DFT results

1. L12 Co3V, (111) face, 10.0 Å thick layer: vdW-DF2 (remark: doubtful) work function φ 4.94 eV
2. scandium orthoniobate (Cmcm, no. 63): r2SCANh optical transition energy (median) 9.199 eV
3. MgP2Pt2Y (P6_3/mmc, no. 194): r2SCAN DOS near E_F (about ±0.4 eV) 0.336 states/eV per atom
4. molybdenum diarsenide (C2/m, no. 12), Se atom occupying a Mo lattice site, 1 out of 12: r2SCAN DOS near E_F (about ±0.4 eV) 0.383 states/eV per atom
5. BaNi2O7Sn2 (I4/mmm, no. 139), neutral vacancy on the Sn sublattice, 24-atom cell, chemical potentials of the pure elements: r2SCAN (remark: not the ground state; doubtful: it includes the strain energy of another functional's geometry) formation energy E_f 7.97 eV
6. MgNi2O6Sb (R3, no. 146), Cu atom occupying a Ni lattice site (site 2 of 2), 1 out of 8: r2SCAN (remark: doubtful) a-axis length 5.068 angstrom, c lattice constant 13.80 angstrom, mean dopant–neighbour distance over the 6 closest atoms 2.029 angstrom, relative change in volume per atom 0.245 %
7. RbScGeCl6 (P312), neutral Cl vacancy, 27-atom cell, from the pure elements: HSE06 (remark: doubtful: it includes the strain energy of another functional's geometry) formation energy E_f 3.15 eV
8. Co2CuHf4Rh (P4/mmm, no. 123): r2SCAN (remark: doubtful: the cells may be in different spin or electronic states, so their differences needn't come from the stated change) DOS near E_F (about ±0.4 eV) 0.654 states/eV per atom